Q: What does PBEsol give for ordered Al₀.₂Ga₀.₈As (space group R3m)?
A: The lowest zone-center optical phonon frequency (negative if imaginary) is 42.90 cm⁻¹.

Q: What does GFN1-xTB (tight binding) give for AlGaIn₂P₄ (space group P3m1) (at 6 GPa)?
A: The lowest zone-center optical phonon frequency (negative if imaginary) is 28.88 cm⁻¹.

Q: What does PBEsol give for SnZnPb₂Te₄ (space group R3̄m)?
A: The lowest zone-center optical phonon frequency (negative if imaginary) is 20.76 cm⁻¹.

Task: estimate the MACE-MPA-0 (machine-learned potential) result for Nb₂SbAu₉ (space group P3̄m1) (remark: doubtful: it relaxed to a cell whose proportions differ from the given one's by over 8%).
Answer: lowest zone-center optical phonon frequency (negative if imaginary) 12.16 cm⁻¹

Q: What does PBEsol give for AlGaBSb₃ (space group Imm2)?
A: The lowest zone-center optical phonon frequency (negative if imaginary) is 50.09 cm⁻¹.

Task: estimate the PET-OMAD-S (machine-learned potential) result for Al₃In₄P₆Sb (space group Cm) ([001], [010] shear strain component = +4.5%).
Answer: lowest zone-center optical phonon frequency (negative if imaginary) 48.61 cm⁻¹

Task: estimate the HSE06 result for Ga3Al5 (space group Cmmm) (remark: doubtful: it relaxed to a cell whose proportions differ from the given one's by over 8%).
Answer: lowest zone-center optical phonon frequency (negative if imaginary) 84.75 cm⁻¹

Task: estimate the r2SCAN result for HgLaAsO (space group P4/nmm).
Answer: lowest zone-center optical phonon frequency (negative if imaginary) 28.35 cm⁻¹

Q: What does MACE-MPA-0 (machine-learned potential) give for Hf₄AlN₄ (space group I4/m) (at 16 GPa)?
A: The lowest zone-center optical phonon frequency (negative if imaginary) is 102.1 cm⁻¹.

Task: estimate the PBEsol result for magnesium carbodiimide (space group P6₃/mmc) ([11̄00], [112̄0] shear strain component = +1.5%).
Answer: lowest zone-center optical phonon frequency (negative if imaginary) 30.17 cm⁻¹, average κ_L at room temperature 18.79 W/(m K), phonon thermal conductivity κ_ph in the plane normal to c at room temperature 19.48 W/(m K) and isotopically pure lattice thermal conductivity κ_pure at room temperature, averaged over x, y and z 19.26 W/(m K)

Q: What does PBEsol give for GaSc₂YN₄ (space group Pm) (same cell size and shape as YIn₂GaN₄)?
A: The lowest zone-center optical phonon frequency (negative if imaginary) is 110.8 cm⁻¹.

Task: estimate the GFN1-xTB (tight binding) result for boron nitride (space group P6̄m2) (uniaxial [0001] strain of +1%).
Answer: lowest zone-center optical phonon frequency (negative if imaginary) 11.58 cm⁻¹

Task: estimate the r2SCAN result for Sn₃Mg₂ (space group R3̄m).
Answer: lowest zone-center optical phonon frequency (negative if imaginary) -26.64 cm⁻¹

Task: estimate the r²SCAN+D3(BJ)-ATM result for scandium orthoniobate (space group F4̄3m).
Answer: lowest zone-center optical phonon frequency (negative if imaginary) 32.60 cm⁻¹, one-third of the trace of the high-frequency dielectric tensor 2.415, mean long-wavelength refractive index 1.554 and Δn (n_e − n_o) 0.000

Q: What does optB88-vdW give for RhZr₂Mg (space group P4mm)?
A: The lowest zone-center optical phonon frequency (negative if imaginary) is 124.1 cm⁻¹.

Task: estimate the PBEsol0 result for Hf₂N₂O (space group C2/m).
Answer: lowest zone-center optical phonon frequency (negative if imaginary) 101.4 cm⁻¹

Task: estimate the PBEsol result for ordered In₀.₂₅Al₀.₇₅As (space group Pmm2).
Answer: lowest zone-center optical phonon frequency (negative if imaginary) 58.39 cm⁻¹

Q: What does r2SCAN give for B₂NP (space group P4̄m2) (ε_biax = +3% in the (110) plane)?
A: The lowest zone-center optical phonon frequency (negative if imaginary) is 253.5 cm⁻¹.

Q: What does SevenNet-0 (machine-learned potential) give for NbTlBa₂O₆ (space group I4/m)?
A: The lowest zone-center optical phonon frequency (negative if imaginary) is 27.27 cm⁻¹.

Q: What does SevenNet-0 (machine-learned potential) give for ZnTa₄C₂S (space group P6̄m2)?
A: The lowest zone-center optical phonon frequency (negative if imaginary) is 33.06 cm⁻¹.

Q: What does PBEsol give for ZnCaLi₂Rb₂Se₄ (space group C222)?
A: The lowest zone-center optical phonon frequency (negative if imaginary) is 44.74 cm⁻¹, the one-third of the trace of the high-frequency dielectric tensor is 4.536 and the mean long-wavelength refractive index is 2.130.

Task: estimate the PBEsol result for epsilon-titanium(II) oxide (ε_biax = -2.4% in the (101̄0) plane).
Answer: lowest zone-center optical phonon frequency (negative if imaginary) 259.5 cm⁻¹

Task: estimate the r2SCAN result for A15 IrV₃ ((111)-plane biaxial strain: +3.6%, cell clamped out of plane).
Answer: lowest zone-center optical phonon frequency (negative if imaginary) 124.8 cm⁻¹

Task: estimate the r2SCAN result for GaSe (space group Pnnm).
Answer: lowest zone-center optical phonon frequency (negative if imaginary) 52.95 cm⁻¹, one-third of the trace of the high-frequency dielectric tensor 7.540 and mean long-wavelength refractive index 2.746
Experiment gives GaSe (phase not stated) an electronic permittivity of 6.55 and a refractive index of 3 (at 514 nm, coarsely rounded value).